Formula  Space group  Case  Functional  Remark  Result
CuInSe2  P-4m2, #115  -  r2SCAN+rVV10  -  F_vib including zero-point energy at 200 K -6 meV per atom
rhombohedral LaAlO3  -  substitutional fluorine on the oxygen site next to substitutional calcium on the lanthanum site (F(O)–Ca(La))  PBE0  -  (+/0) defect level above the top of the valence band 0.51 eV
cubic Laves phase YbIr2  -  -  r2SCAN  -  real part of the dielectric function at 633 nm -14; Im(ε) at 633 nm 41
Ir3PtGe4  Pm  -  r2SCAN  -  Vzz(Pt) 19.6 ×10²¹ V/m²; ηQ(Pt) 0.70
yttrium(0001) in contact with lithium tantalate (10−10) (lithium niobate type)  -  -  r2SCAN+rVV10  this method failed its lab check  Young contact angle θY 41 deg
trigonal tellurium(10-10) covered by cubic bismuth stannate (110)  -  -  r2SCAN+rVV10 with HSE06 band edges  this method missed its lab check  barrier height for electrons going from the substrate to the film 0.78 eV
Ce3Au2Sb3  P6_3/mmc, #194  197Au Mössbauer spectroscopy  r2SCAN+rVV10  -  nuclear quadrupole splitting of Au -0.71 mm/s; Vzz(Au) -6.73 ×10²¹ V/m²; ηQ(Au) 0.01
Sb2TeSe2  R-3m, #166  -  HSE06 + spin-orbit coupling  -  intrinsic electrical conductivity in the a direction divided by the relaxation time at 600 K 0.047 ×10¹⁸ per Ω m s; intrinsic electrical conductivity in the a direction divided by the relaxation time at 900 K 0.55 ×10¹⁸ per Ω m s; undoped electrical conductivity over relaxation time along the c axis at 300 K 1.8e-05 ×10¹⁸ per Ω m s; undoped electrical conductivity over relaxation time along the c axis at 600 K 0.016 ×10¹⁸ per Ω m s; undoped electrical conductivity over relaxation time along the c axis at 900 K 0.22 ×10¹⁸ per Ω m s
Ca2Au2Al3  C2/m  -  r2SCAN  -  Au quadrupolar coupling magnitude 144 MHz; highest nuclear quadrupole resonance frequency of gold 73.5 MHz
Ag3In2(PO4)3  C2/c  neutral In vacancy, In-rich  r2SCAN  ends as Ag on In's site beside a vacancy of Ag  defect formation enthalpy ΔHf 5.2 eV
Mg2ScI6  P-1, #2  -  HSE06  -  max abs(m) in Sc atomic spheres 0.72 μ_B
amorphous Te0.85As0.15  -  -  r2SCAN+rVV10  -  formation energy 0.115 eV/atom
CaPt2Si  P6_222, #180  -  r2SCAN  -  Vzz(Pt) 26.6 ×10²¹ V/m²; ηQ(Pt) 0.56
P4mm BaTiO3(100) on Fm-3m SnF3(100)  -  -  r2SCAN+rVV10 with HSE06 band edges  -  barrier height for holes going from the film to the substrate -0.89 eV; barrier height for electrons going from the substrate to the film -1.57 eV
Ni2CoSb  P4/mmm, #123  -  r2SCAN + spin-orbit coupling  -  orbital magnetic moment of antimony with spins along c 0.002 μ_B; Sb orbital moment for magnetization along the a axis 0.003 μ_B
RbMo(SO4)2  P-3, #147  at 300 kelvin  r2SCAN+U  -  percentage of the inverse lifetime of heat-carrying phonons due to four-phonon collisions 19; wave-like tunneling share of κL in percent 14
U3Pd3Sb4  I-43d  -  r2SCAN  -  average Bader volume per U atom 21.9 Å³; average Bader volume per Pd atom 20.0 Å³; average Bader volume per Sb atom 27.1 Å³
InNbO4  P2/c, #13  substitutional tungsten on the niobium site (W(Nb))  r2SCAN with HSE06 band edges  -  (+/0) defect level above the top of the valence band 3.86 eV; donor ionization energy (+/0) 0.95 eV
Mg5PdAu2Sn2  P4/mbm  -  r2SCAN  -  Vzz(Au) 11.4 ×10²¹ V/m²; ηQ(Au) 0.25
Pt3AgB  R-3m, #166  -  r2SCAN  -  highest nuclear quadrupole resonance frequency of boron 0.185 MHz
YCu2Au4  I4/mmm, #139  197Au Mössbauer spectroscopy  r2SCAN  -  nuclear quadrupole splitting of Au 1.78 mm/s; Vzz(Au) 16.7 ×10²¹ V/m²; ηQ(Au) 0.17
VMnIrGa  I-4m2, #119  -  r2SCAN  -  Mn quadrupolar coupling magnitude 3.70 MHz; highest nuclear quadrupole resonance frequency of manganese 1.11 MHz; Vzz(Ir) -0.16 ×10²¹ V/m²; ηQ(Ir) 0.00; Ir quadrupolar coupling magnitude 3.23 MHz; highest nuclear quadrupole resonance frequency of iridium 1.62 MHz
ZnIn2TeSe3  P1, #1  -  r2SCAN+rVV10  -  1D u_rms(Zn) at 0 K 0.050 angstrom; 1D u_rms(In) at 0 K 0.043 angstrom; 1D u_rms(Te) at 0 K 0.041 angstrom; 1D u_rms(Se) at 0 K 0.045 angstrom
Sr2MgIr2  C2/c, #15  -  r2SCAN  -  Vzz(Ir) -13.9 ×10²¹ V/m²; ηQ(Ir) 0.97; Ir quadrupolar coupling magnitude 275 MHz; highest nuclear quadrupole resonance frequency of iridium 157 MHz